HSE06 on r²SCAN geometries predicts that an O atom (neighbours Zn at 1.88 Å (which has 4 O), Zn at 2.02 Å (4 O), Zn at 2.02 Å (4 O), In at 2.30 Å (4 O); 2.54 Å from the defect) at an O vacancy holding two H (charge 0; as two H on metals; the missing O was bonded to 2 In, 1 Ga and 1 Zn; nearest metals In at 2.1 Å, Zn at 2.2 Å, Ga at 2.3 Å, In at 2.6 Å and Zn at 3.0 Å) in amorphous InGaZnO4 (remark: such values missed their lab check; a learned potential made the glass) has a ¹⁷O quadrupole coupling C_Q (eQV_zz/h) of 3.31 MHz and a quadrupolar asymmetry parameter ηQ of 0.76.